Calculated properties

reaction Ru(C2H5)Cp(CO)2* → RuCp(CO)2* + C2H5* on Ru(10-15) precovered with 8.9 CO per nm², 1.69 nm² of surface per periodic cell; rev-vdW-DF2 (remark: the barrier may be far too high, as the path may not begin at the reactant's lowest pose); Ru–C distance in the transition state, breaking bond 3.19 angstrom; ν_imag of the transition state (magnitude, slab frozen) 166 cm⁻¹; net charge on the adsorbate at the saddle point (Bader partitioning) -0.11 e; ΔZPE‡ (forward) -0.09 eV